Simulation summary

Q: What does HSE06 give for Pt<sub>i</sub> in wurtzite cadmium(II) selenide?
A: The Pt–Se nearest-neighbour bond length for charge +2 is 2.49 Å, the Pt–Se nearest-neighbour bond length for charge +1 is 2.36 Å and the Pt–Se nearest-neighbour bond length for charge 0 is 2.40 Å.

Task: estimate the r2SCAN result for Pt<sub>i</sub> in ordered Mg<sub>0.25</sub>Zn<sub>0.75</sub>Se in P-43m (alloy with ordered site occupancies).
Answer: Pt–Se nearest-neighbour bond length for charge +1 2.36 Å and Pt–Zn nearest-neighbour bond length for charge 0 2.35 Å